Calculated properties

Formula & Space group & Case & Theory & Remark & Energy of substitution [eV] \\
\hline
Sr2MnTe2F2 & P-4m2 & chromium substituting for manganese (CrMn), substituted fraction x = 1/4 & vdW-DF2 & doubtful: it includes the strain energy of another functional's geometry & 0.77 \\
Se2Cl & C2/m & antimony substituting for selenium (SbSe) (3-fold site), substituted fraction x = 1/24 & PET-MAD-S 1.6+D3(BJ) (machine-learned potential) & - & -0.68 \\
Sr4HgPb2 & R-3m & indium substituting for lead (InPb), substituted fraction x = 1/8 & GGA-PBEsol & doubtful & 0.87 \\
Pt7Cu & Fm-3m & gallium substituting for copper (GaCu), substituted fraction x = 1/4 & HSE & doubtful & -1.56 \\
L12 TaRh3 & Pm-3m & V substituting for Rh, 1 in 24 & rMS-RPBEl & doubtful: it includes the strain energy of another functional's geometry & 0.61 \\
Cu2ZnSnO4 & Pmm2 & Al substituting for Zn, 1 in 4 & PET-OMat-S (machine-learned potential) & doubtful: it includes the strain energy of another functional's geometry & -2.83 \\
MgSc2Au4Al & R-3m & Sn substituting for Mg, 1 in 4 & GGA-PBEsol & - & 0.35 \\
MgCd3Te4 & Amm2 & Bi substituting for Te (next to 2 Cd and 2 Mg), 1 in 16 & AM05 & doubtful: it includes the strain energy of another functional's geometry & 2.28 \\
TaSn3SSe7 & P3m1 & niobium substituting for tantalum (NbTa), substituted fraction x = 1/4 & MACE-MPA-0 (machine-learned potential) & doubtful: it includes the strain energy of another functional's geometry & -0.18 \\
CaNi2SiAs & I4mm & phosphorus substituting for arsenic (PAs), substituted fraction x = 1/5 & GGA-PBEsol & - & -0.59 \\
monoclinic zirconium dioxide & - & antimony substituting for zirconium (SbZr), substituted fraction x = 1/16 & r²SCAN & - & 8.08 \\
Ru6CoAg & P4/mmm & zinc substituting for silver (ZnAg), substituted fraction x = 1/4 & r²SCAN & - & -1.39 \\